{"formula": "Ba3C", "sg": "Cmme", "xc": "r2SCAN", "E_form [eV atom⁻¹]": 0.47}
{"formula": "krypton", "sg": "Fm-3m", "xc": "PBE0-1/3", "calculated direct gap E_g,dir [eV]": 10.11, "expt.": "Kr (solid, Fm-3m): band gap 11.61 eV"}
{"formula": "BrCl3GaNa", "sg": "Cm", "case": "ordered Cm structure with 50% unlike-atom pairs", "xc": "r2SCAN", "V/N [A^3/atom]": 29.7}
{"formula": "Al3CuRu", "sg": "I4mm", "xc": "PBEsol", "V/N [A^3/atom]": 13.5}